DFT results

LAK ΔSCF on r2SCAN geometries run on low-density a-InGaZnO₄ (ρ = 5.53 g/cm³), O atom (neighbours Ga at 1.88 Å (which has 4 O), Zn at 1.96 Å (4 O), In at 2.40 Å (6 O), In at 2.41 Å (6 O)), melt-quench model no. 3, without defects (remark: not checked against measurements; a learned potential made the glass) finished: core-level O 1s binding-energy shift (relative to its element's mean in the defect-free film) = -0.22 eV